DFT results

BEEF-vdW gives Ba2PtH4 (I4/mmm) a lowest q = 0 optical phonon frequency ν_opt (minus sign if imaginary) of 56.79 cm-1. evGW0@PBEsol gives perovskite KZnF3 ((001)-plane biaxial strain: +3%) a calculated smallest direct gap of 9.504 eV. PBEsol gives Ag2CdO4 (I4_1/a, #88) a c33 of 203.9 GPa, a c44 of 43.66 GPa, a ν_VRH of 0.338, a polycrystalline longitudinal elastic wave velocity v_l of 4.832 km s⁻¹, a polycrystalline transverse sound velocity of 2.390 km s⁻¹ and an elastic Debye temperature θ_D of 346.6 K. rSCAN predicts that GaAlNAs (P222_1, #17) (+2% equibiaxial strain in (010), other strain components zero) (remark: doubtful: the average over energy may be far from the value at the Fermi level itself, and can even change the other way) has a DOS within ~0.2 eV of E_F of 0.141 states/eV per atom. SevenNet-l3i5 (machine-learned potential) predicts that Fe6SnPb5 (Imm2) has a compression modulus of 86 GPa. PBEsol predicts that gamma-TiAl (P4/mmm) has an elastic Debye temperature θ_D of 559.9 K. r²SCAN+rVV10 predicts that Mg6InAl (Amm2, #38) (remark: doubtful) has a DOS within ~0.2 eV of E_F of 0.453 states/eV per atom. r²SCAN+D3(BJ) gives LaH2Br (R-3m, #166) (under 1.5 GPa) an atomic volume of 17.8 Å3/atom. DD-RSH-CAM+SOC predicts that ScGaO3 (R32, #155) has a calculated VBM–CBM gap of 7.08 eV. v2-sregTM gives Ga2AlPAs2 (P3m1) (at 2 GPa) a calculated smallest direct gap of 1.652 eV. PET-OMat-S (machine-learned potential) predicts that Hg2Cd2S3Te (R3m, #160) (remark: without LO-TO splitting) has a highest Γ-point phonon frequency of 271 cm-1. TM gives Ti4Pt4SnSi3 (P-43m, #215) a conduction-band effective mass of 0.57 m_e. vdW-DF gives LaInTe2 (R3m, #160) (+2% strain along [11-20], no Poisson relaxation) a calculated VBM–CBM gap of 1.14 eV. AM05 gives CsRb3Au2Bi2 (Pm, #6) a calculated VBM–CBM gap of 0.74 eV. HSEsol+SOC gives Cd4S3Te (Cm, #8) a conduction-band effective mass of 0.14 m_e. LDA gives Ba2SiO4 (Fddd, #70) an enthalpy of formation of -3.33 eV per atom. Measurements on Ba2SiO4 (Pnma) find a formation enthalpy of -549.03 kcal/mol (298 K). r²SCAN gives CaMgSe2 (C2/m, #12) a conduction-band effective mass of 0.26 m_e. r²SCAN predicts that GeSi5 (Imm2) has an atomic volume of 20.5 Å3/atom. PET-OMAD-S+D3(BJ) (machine-learned potential) predicts that In6P2As3Sb (P-4m2, #115) has a c44 of 33.54 GPa, a ν_VRH of 0.319, a theoretical Vickers hardness (H_v, empirical model) of 3.674 GPa, a polycrystalline longitudinal elastic wave velocity v_l of 4.062 km s⁻¹, a polycrystalline transverse sound velocity of 2.093 km s⁻¹ and an elastic Debye temperature θ_D of 231.6 K. PBEsol predicts that NiGe (P2_13, #198) (in the NiSi lattice) has a DOS within ~0.2 eV of E_F of 0.344 states/eV per atom. GFN1-xTB (tight binding) predicts that Nb8Hf (I4/mmm, #139) has a compression modulus of 90 GPa. PBEsol gives Pd5Cd (Cmmm, #65) an atomic volume of 15.1 Å3/atom. HSE06 gives La3In2 (Immm) (-2.4% biaxial strain in the (010) plane) an atomic volume of 31.4 Å3/atom. HSE06 gives CuRh2Pt (I4/mmm, #139) a mean Fermi speed of 3.600 10⁵ m/s.